DFT results

## Ca23NiGe4O32 (space group Cmmm)
hybrid DFT (HSE06) results
remark: the magnetic order is undecided
largest site-resolved magnetic moment: 1.74 μ_B
magnetization: 0.03 T

## Nb5S8 (space group P63/mmc)
DFT (r2SCAN) results
largest site-resolved magnetic moment: 0.95 μ_B
magnetization: 0.07 T
magnitude of the spin polarisation P at the Fermi energy: 39 %
FM stabilisation energy against the most favourable competing order: 9 meV per magnetic atom